At the DFT (PBEsol) level, PdOsP2Se2 in P21 shows an energy of formation of -0.46 eV per atom.
According to DFT (r2SCAN), CuAlSi2As4 in I-4 has an energy of formation of -0.24 eV per atom.
At the DFT (r2SCAN) level, Sr3Ca2Au2O8 in Fmmm shows an energy of formation of -2.21 eV per atom.
At the DFT (r2SCAN) level, Li15Mg6Cu15Sb4 in P-3m1 shows an energy of formation of -0.34 eV per atom.